Formula & Method & Remark & Result \\
\hline
amorphous Si–Al–B–P–O (20 at.% Si, 6.3 at.% Al, 6.3 at.% B, 2.5 at.% P and 65 at.% O) & r2SCAN+rVV10 & a learned potential made the glass & mass density ρ$_m$ 2.204 g/cm³; modulus of elasticity in tension 56.508 GPa; mean cationic coordination number ⟨CN⟩ 3.824; mean bond length ⟨d⟩ 1.601 angstrom; energy of formation from the elements -2.869 eV per atom \\
WYPdAl glass (atomic ratio W:Y:Pd:Al = 51:20:17:12) & DFT (r2SCAN) & a learned potential made the glass; the alloy has partly unmixed & dens. 11.7 g/cm³ \\
amorphous Hf–Mg–Al–O–N (30.4 at.% Hf, 7.8 at.% Mg, 2.9 at.% Al, 30.6 at.% O and 28.3 at.% N) & r2SCAN+rVV10 & a learned potential made the glass & dens. 8.62 g/cm³ \\
amorphous GeTeSe (atomic ratio Ge:Te:Se = 44:45:11) & r2SCAN+rVV10 & a learned potential made the glass & dens. 5.31 g/cm³ \\